Simulation summary

We ran r²SCAN on the (110) facet of BaAuO2 (C2/m, #12) (14.7 Å film) and found that its surface formation energy is 1.16 J m⁻².